At the rev-vdW-DF2+U level, a nanosheet of UO2Br (Cmcm) (2-layer stack) shows a magnetic moment of 0.25 Bohr magnetons per atom.
At the r2SCAN level, the Li_{Mg} defect in Mg2Sc6O (Fm-3m) (1 of 8 replaced) shows an electronic density of states near the Fermi level (within about 0.4 eV) of 1.049 states/eV per atom.
According to PBEsol, a (1 0 0)-oriented surface of KAg3Te2 (C2/m) (thickness t = 15.7 Å) has a γ_surf of 0.45 J/m^2.
At the r²SCAN+D3(BJ) level, a (11-20)-oriented surface of Zr3NbAl2C2 (P3m1) (thickness t = 8.1 Å) shows a γ_surf of 2.44 J/m^2.
At the PBEsol+SOC level, the Y_{Tb} defect in TbCu4In (F-43m) (1 of 4 replaced) shows an electronic density of states near the Fermi level (within about 0.4 eV) of 0.890 states/eV per atom, a total magnetization of the cell of 17.83 μ_B, a largest local spin magnetic moment μ_spin of 5.686 μ_B and a maximum on-site orbital magnetic moment (absolute value) of 1.866 μ_B.
According to r²SCAN+D3(BJ), the neutral Mg_{Sb} defect in Mg7Sb (P-6m2) (48-atom simulation cell) (remark: doubtful) has an electronic density of states near the Fermi level (within about 0.4 eV) of 0.398 states/eV per atom.
According to vdW-DF3-opt1, ordered Ba0.5Sr0.5CaCuN (Amm2) has a calculated E_gap of 0.00 eV.
According to r2SCAN, the K_{Ba} defect in BaPbSn2O6 (Pmm2) (1 of 4 replaced) has a substitution energy of 4.79 eV.
At the r²SCAN+SOC level, U4Co3PtSn2 (Amm2) (remark: doubtful: it includes the strain energy of another functional's geometry) shows a ΔH_mix relative to U2Co2Sn (P4/mbm) and U2Pt2Sn (P4/mbm) of 30.71 meV per atom.
According to PBEsol, a (0 0 1)-oriented surface of TiVGe (I4/mmm) (thickness t = 6.9 Å) has an electronic density of states near the Fermi level (within about 0.2 eV) of 0.834 states/eV per atom.
According to AM05, the Ge_{P} defect in NaInP (C2/m) (1 of 12 replaced) (remark: doubtful: it includes the strain energy of another functional's geometry) has a substitution energy of 1.05 eV.
According to HSE06, the neutral V_{O} defect in antiperovskite La3InO (40-atom simulation cell) has an electronic density of states near the Fermi level (within about 0.4 eV) of 0.553 states/eV per atom.
According to MACE-MPA-0 (machine-learned potential), a (0 0 1)-oriented surface of BiAlO3 (Pcca) (thickness t = 19.6 Å) has a γ_surf of 1.33 J/m^2.
According to PBEsol, Fr2SnI4 (I4/mmm) has a calculated smallest direct gap of 0.808 eV.
At the r2SCAN level, a (1 0 1)-oriented surface of Ag4Al3 (I4/mmm) (thickness t = 8.5 Å) shows an average nearest-neighbor distance of 2.710 Å, a film thickness measured between the outermost atomic centers of 7.715 Å and a minimum nearest-neighbour distance of 2.639 Å.
According to PBEsol+DMFT, B2 CoAl (Pm-3m) has a largest lasting magnetic moment of any d shell in the paramagnetic regime of 0.143 μ_B and a largest equal-time local magnetic moment of any d shell of 1.314 μ_B.